First-principles data

| Crystal | Space group | System | lab value | Method | Result |
|---|---|---|---|---|---|
| RaYInO4 | Pca21 | - | - | MPB, on r2SCAN with the gap of HSE06 | smallest distance between the centers of two waveguides for 450 nm light 782 nm |
| rhombohedral Ni3InSnSe2 | R-3m, rhombohedral | - | - | r2SCAN+rVV10 | intermediate principal plasma energy normalized to the largest 1; α_sol (flat surface) 49 %; daylight transmittance at a film thickness of 10 nm 31 %; plasmonic figure of merit −ε′/ε″ at 633 nm 0.00; optical reflectivity at a wavelength of 633 nm 50 %; polarization-dependent reflectance difference (633 nm) 14 points |
| cubic ScNi4In | F-43m, cubic | (111)-oriented surface, nonmagnetic calculation | - | r2SCAN+rVV10 | surface energy σ 2.15 J/m^2 |
| Ac2Ga2Te | R-3m | - | - | r2SCAN+D4 | G-modulus 41 GPa; Young's modulus (Y) 99 GPa |
| tetragonal Mo3Si4 | I4/mmm, tetragonal | - | - | r²SCAN | percentage of the positive CTE contribution offset by negative-Grüneisen modes at 300 K (r2SCAN) 0.00 %; αV/3 at 300 K (r2SCAN, full QHA) 6.7 ppm/K; thermal expansion mismatch (r2SCAN mean αL at 300 K vs. 21 × 10⁻⁶/K) 14.5 ppm/K |
| orthorhombic Ca7SiN6 | Pbcn, orthorhombic | - | - | r²SCAN | ΔEf -1.16 eV atom⁻¹ |
| monoclinic YCuTe2 | P2/m, monoclinic | - | - | r²SCAN | mean atomic volume 28.0 Å^3/atom |
| In2S | P-3m1 | - | - | r²SCAN | r2SCAN electron-phonon resistivity at 300 K in the lowest-resistivity direction 43.82 μΩ·cm; maximum-to-minimum directional resistivity ratio from the r²SCAN functional 1.39; r2SCAN electron-phonon resistivity at 77 K in the Ziman approximation 10.90 μΩ·cm; phonon-limited (1/ρ)(dρ/dT) at T = 300 K from r2SCAN 0.346 % per K; τ_Drude (300 K, r2SCAN) 3.8 fs; r2SCAN plasma frequency 4.87 eV |
| hexagonal VSe2 | P-6m2, hexagonal | - | - | r2SCAN+rVV10 | ΔEf -0.85 eV atom⁻¹ |
| rhombohedral TbCu3Te3 | R-3, rhombohedral | - | TbCu3Te3 (trigonal, P-3): density = 7.252 g/cm³ (X-ray) | HSE | crystallographic density Dx 7.15 g/cm3; ΔE vs. competing phases 24 meV per atom |
| rhombohedral Tl2Ni3F8 | R-3m, rhombohedral | - | - | r2SCAN+U | G-modulus 14 GPa; Young's modulus (Y) 36 GPa |
| monoclinic Sr2GaGeN | P2_1/m, monoclinic | - | - | Meep, on r2SCAN with the gap of HSE06 | ER of the wire-grid polarizer (WGP) at 248 nm 27.2 dB; WGP transmittance at 248 nm 44 % |